[hybrid DFT (HSE06)] monoclinic As₂Te₃, Ba on the As site (Ba_As), Wyckoff letter i, multiplicity 4, bonded to 3 Te, mean bond length 2.67 Å: closest barium–tellurium distance, charge state +1 = 3.34 Å, off-center displacement of Ba (charge state +1) = 0.65 Å, closest barium–arsenic distance, charge state -1 = 3.30 Å, off-center displacement of Ba (charge state -1) = 0.89 Å